clean Mo(110), ordered monolayer of the alkyne C20H38 (R-C≡CH → RCC* + ½ H2, R = octadecyl)
functional: r2SCAN+rVV10 on rev-vdW-DF2 geometries
remark: not checked against measurements; a small difference, which magnifies errors
grafting energy per additional molecule between grafting densities of 3.58 and 4.09 nm⁻² (negative = favourable): -4.1 eV
grafting energy per additional molecule between grafting densities of 4.09 and 4.77 nm⁻² (negative = favourable): -5.4 eV

bare m-HfO<sub>2</sub>(-111) surface, ordered monolayer of the phosphonic acid C4H11O3P (R-PO(OH)2 → RPO3H* + H*, R = butyl, H* on a surface anion)
functional: rev-vdW-DF2
remark: not checked against measurements; a small difference, which magnifies errors; at one density or more, a proton has passed between the heads, so the equation gives their average form; at one density or more, protons moved, so the layer isn't quite the equation's product
grafting energy per additional molecule between grafting densities of 2.29 and 4.58 nm⁻² (negative = favourable): -2.1 eV

bare (100) face of TiN, inhibitor layer of butyltrihydroxysilane (bound by Si(nBu)(OH)3 → SiC4H11O3* + ½ H2), supercell area of 1.78 nm²
functional: RPBE//r2SCAN+rVV10
remark: r2SCAN+rVV10 missed its lab check on layers' densities and losses; its electronic state is in doubt
reaction energy per additional molecule on increasing the coverage from 0 to 0.6 nm⁻²: -0.82 eV
reaction energy per additional molecule on increasing the coverage from 0.6 to 1.1 nm⁻²: -0.73 eV
reaction energy per additional molecule on increasing the coverage from 1.1 to 1.7 nm⁻²: -1.29 eV
reaction energy per additional molecule on increasing the coverage from 1.7 to 2.2 nm⁻²: -0.92 eV
reaction energy per additional molecule on increasing the coverage from 2.2 to 3.4 nm⁻²: -0.62 eV
reaction energy per additional molecule on increasing the coverage from 3.4 to 3.9 nm⁻²: -0.40 eV

clean Cu(111), inhibitor layer of thiophene (bound by thiophene → C4H3S* + ½ H2), supercell area of 1.48 nm²
functional: RPBE//r2SCAN+rVV10
remark: r2SCAN+rVV10 missed its lab check on layers' densities and losses; the full layer is unfavourable at 200 °C and 100 Pa
reaction energy per additional molecule on increasing the coverage from 4 to 4.7 nm⁻²: 1.77 eV
reaction energy per additional molecule on increasing the coverage from 4.7 to 5.4 nm⁻²: 3.35 eV

bare W(110), ordered monolayer of the carboxylic acid C3H6O2 (R-COOH → RCOO* + ½ H2, R = ethyl)
functional: optB88-vdW on rev-vdW-DF2 geometries
remark: not checked against measurements; a small difference, which magnifies errors
grafting energy per additional molecule between grafting densities of 4.04 and 4.72 nm⁻² (negative = favourable): -2.9 eV

clean Ru(0001), inhibitor layer of butanoic acid (bound by nPrCOOH → C4H7O2* + ½ H2), supercell area of 1.57 nm²
functional: rev-vdW-DF2//r2SCAN+rVV10
remark: r2SCAN+rVV10 missed its lab check on layers' densities and losses
reaction energy per additional molecule on increasing the coverage from 0 to 0.6 nm⁻²: -1.46 eV
reaction energy per additional molecule on increasing the coverage from 0.6 to 1.3 nm⁻²: -1.55 eV
reaction energy per additional molecule on increasing the coverage from 1.3 to 1.9 nm⁻²: -1.52 eV
reaction energy per additional molecule on increasing the coverage from 1.9 to 2.5 nm⁻²: -1.65 eV
reaction energy per additional molecule on increasing the coverage from 2.5 to 3.8 nm⁻²: -1.47 eV
reaction energy per additional molecule on increasing the coverage from 3.8 to 4.4 nm⁻²: -1.75 eV

α-cristobalite SiO2(101) with 4.9 single silanols per nm², ordered monolayer of the silanetriol C12H25F3O3Si (O-H* + R-Si(OH)3 → O-Si(OH)2R* + H2O, R = 12,12,12-trifluorododecyl)
functional: optB88-vdW on rev-vdW-DF2 geometries
remark: not checked against measurements; the silanes aren't cross-linked; a small difference, which magnifies errors
grafting energy per additional molecule between grafting densities of 2.45 and 4.90 nm⁻² (negative = favourable): -2.1 eV

amorphous Al2O3 with 7.2 OH per nm², inhibitor layer of methoxytrimethylsilane (bound by SiMe3(OMe) + H* → SiC3H9* + CH4O), 1.11 nm² cell
functional: rev-vdW-DF2//r2SCAN+rVV10
remark: r2SCAN+rVV10 missed its lab check on layers' densities and losses; one patch of a glass that a learned potential made; sensitive to the site; the slab has a lower form; this layer may not form
reaction energy per additional molecule on increasing the coverage from 0 to 0.9 nm⁻²: -0.46 eV
reaction energy per additional molecule on increasing the coverage from 0.9 to 1.8 nm⁻²: -0.49 eV
reaction energy per additional molecule on increasing the coverage from 1.8 to 2.7 nm⁻²: -0.33 eV
reaction energy per additional molecule on increasing the coverage from 2.7 to 3.6 nm⁻²: 0.36 eV